Calculated properties

r2SCAN predicts that AuSrP (1 0 0) in Immm, #71 (slab thickness = 6.4 Å) has a work function φ of 3.57 eV. LAK gives PdAg$_{2}$O$_{2}$ (0 1 0) in Immm, #71 (slab thickness = 9.0 Å) a work function φ of 4.97 eV. r2SCAN gives GaPd$_{2}$Ti$_{2}$Sb (1 1 0) in I$\bar{4}$2d, #122 (slab thickness = 8.5 Å) a work function φ of 4.15 eV. HSE06 predicts that CuCo$_{2}$Sc$_{4}$ (10$\bar{1}$1) in R$\bar{3}$m, #166 (slab thickness = 11.2 Å) has a work function φ of 3.00 eV. TM gives a (001)-oriented slab of AlCu$_{2}$ (film thickness ca. 8 Å, {0001} surface in the underlying hexagonal setting, In substitution at the outermost Al positions) a work function φ of 4.34 eV. PBEsol predicts that Nb$_{2}$S (1 0 0) in C2/m, #12 (slab thickness = 6.8 Å) has a work function φ of 3.95 eV. r2SCAN gives In$_{3}$PtBa (1 0 0) in I4mm, #107 (slab thickness = 7.1 Å) a work function φ of 3.57 eV. LDA gives the (001) surface of IrNi in I41/amd (5.6 Å film) a work function φ of 5.27 eV. HSE06 predicts that SnLaMg$_{2}$Ge (1 0 0) in I4mm, #107 (slab thickness = 6.6 Å) has a work function φ of 3.77 eV. EV93 predicts that Pd$_{3}$ZrSc$_{2}$ (1 1 0) in P4/mmm, #123 (slab thickness = 9.1 Å) has a work function φ of 3.15 eV. PBEsol gives the (1 0 0) surface of ditantalum silicide (Ta$_{2}$Si) in I4/mcm, #140 (slab thickness = 15.3 Å) a work function φ of 3.97 eV. HSE06 predicts that a (11-20) film of Y3C (about 7 Å thick, with Lu for the outermost Y) has a work function φ of 2.86 eV. r2SCAN predicts that Ni$_{2}$CoMo$_{2}$Si$_{4}$ (11$\bar{2}$0) in P$\bar{3}$m1, #164 (slab thickness = 7.5 Å) has a work function φ of 4.43 eV. LDA predicts that GaIn$_{2}$Mg$_{6}$ (10$\bar{1}$0) in P$\bar{6}$2m, #189 (slab thickness = 20.8 Å) has a work function φ of 4.17 eV. LDA gives GaZnCa$_{6}$ (1 0 0) in I4/mmm, #139 (slab thickness = 10.5 Å) a work function φ of 2.87 eV. r2SCAN+D4 gives a sheet of CuO2 in R-3m (1 layer) a work function φ of 7.77 eV. PBEsol predicts that NpAsTe (1 0 0) in P4/nmm, #129 (slab thickness = 10.1 Å) has a work function φ of 4.04 eV. r2SCAN gives Au$_{2}$PdTi (1 0 0) in Pmmn, #59 (slab thickness = 4.7 Å) a work function φ of 4.87 eV. r2SCAN gives Mn$_{2}$TaB$_{4}$ (0 1 0) in Immm, #71 (slab thickness = 6.2 Å) a work function φ of 4.90 eV. r2SCAN predicts that the (110) surface of Mg3RhCu2 in P4/mmm (11.1 Å film) has a work function φ of 4.13 eV. PBEsol gives NiIrTiSc (1 1 0) in F$\bar{4}$3m, #216 (slab thickness = 8.8 Å) a work function φ of 3.87 eV. LDA gives In$_{2}$Cu$_{3}$ (0001) in P$\bar{3}$m1, #164 (slab thickness = 16.1 Å) a work function φ of 4.40 eV. PBEsol predicts that the point defect In$_\text{Hf}$ in a sheet of HfSHBr (1/9 substitution) (remark: doubtful) has a work function φ of 6.39 eV. HISS gives AgAu$_{8}$Pd$_{2}$ (0 0 1) in C2/m, #12 (slab thickness = 12.3 Å) a work function φ of 4.87 eV.